crystal  case  method  remark  ⁷¹Ga C_Q [MHz]
low-density amorphous structure of InGaZnO4 at 5.24 grams per cubic centimetre  Ga atom (bonded to 4 O; 2.67 Å from the defect) at interstitial H (charge -1; as a hydroxyl; nearest metals Ga at 2.3 Å, Zn at 2.6 Å, Ga at 2.7 Å, Ga at 3.0 Å and In at 3.6 Å)  LAK on r2SCAN geometries  such values missed their lab check; a learned potential made the glass; metals trap two of the electrons, and in HSE06 such forms are almost never as stable as charge +1  -25.6